At the PBE level, rocksalt YN (+0.8% [110] uniaxial strain) (remark: without LO-TO splitting) shows a highest zone-center phonon of 185 cm⁻¹.